Simulation summary

## BaPdCu2Ga4 (space group R-3m)
r2SCAN meta-GGA results
plasma frequency: 5.07 eV
rms Fermi velocity: 7.21 ×10⁵ m/s
resistivity times mean free path: 14.7 ×10⁻¹⁶ Ω m²
lowest plasma frequency: 2.14 eV
highest plasma frequency: 6.02 eV
resistivity times mean free path along best axis: 10.7 ×10⁻¹⁶ Ω m²

## RuPtSb6 (space group C2/m)
r²SCAN+rVV10 results
mean Bader charge (Ru): -0.49 e
mean Bader charge (Pt): -0.91 e
mean Bader charge (Sb): 0.23 e

## KScVCl6 (space group P-31c)
r²SCAN+U+rVV10 results
hole mass (in the ab plane): 41 m_e

## Rb5Pb3Br12 (space group P-62m)
r²SCAN+rVV10 results
field gradient Vzz (Pb): 10.6 ×10²¹ V/m²
field gradient's asymmetry (Pb): 0.93

## Cs2BaI4 (space group C2/m)
r²SCAN+rVV10 results
calculated band gap: 3.67 eV

## RbCu2SbBr6 (space group R-3)
HSE06 hybrid DFT results
calculated band gap: 3.00 eV

## Cs2SnS14 (space group P21/c)
HSE06 hybrid DFT results
calculated least direct gap: 2.43 eV
calculated band gap with spin-orbit coupling: 2.43 eV
calculated least direct gap with spin-orbit coupling: 2.43 eV
lab value: band gap = 2.44 eV

## GaZr2(PO4)3 (space group R-3c)
r2SCAN meta-GGA results
field gradient Vzz (Ga): -2.35 ×10²¹ V/m²
field gradient's asymmetry (Ga): 0.00
quadrupole coupling size (Ga): 9.74 MHz
highest NQR line (Ga): 4.87 MHz
field gradient Vzz (Zr): -1.77 ×10²¹ V/m²
field gradient's asymmetry (Zr): 0.00

## ZnNiScO4 (space group C2/c)
r²SCAN+U results
nearest neighbours (Ni–O): 1.91 Å
nearest neighbours (Zn–O): 1.95 Å
nearest neighbours (Sc–O): 2.07 Å

## Fe2Ni6Pt (space group C2/m)
r2SCAN meta-GGA results
volume: 11.4 Å³/atom

## TlSe2Cl6 (space group C2/c)
r²SCAN+rVV10 results
plasma frequency: 0.25 eV
rms Fermi velocity: 0.71 ×10⁵ m/s
resistivity times mean free path: 621 ×10⁻¹⁶ Ω m²
lowest plasma frequency: 0.13 eV
highest plasma frequency: 0.37 eV
resistivity times mean free path along best axis: 302 ×10⁻¹⁶ Ω m²

## Pd4AgAl5 (space group P4/mmm)
r2SCAN meta-GGA results
volume: 14.6 Å³/atom

## Rb2Ag2ZrSe3S (space group P1)
r²SCAN+rVV10 results
volume: 28.8 Å³/atom

## In3Ga12Sn (space group P4/mmm)
r2SCAN meta-GGA results
resistivity times mean free path along worst axis: 13.1 ×10⁻¹⁶ Ω m²

## Rb5LiSb2 (space group P63/mmc)
r²SCAN+rVV10 shifted to the HSE06 gap results
refractive index at 589 nm (across c): 2.96
refractive index at 589 nm (along c): 3.64

## YZr11 (space group P6/mmm)
r2SCAN meta-GGA results
mean interband ε2 from 800 to 2500 nm: 52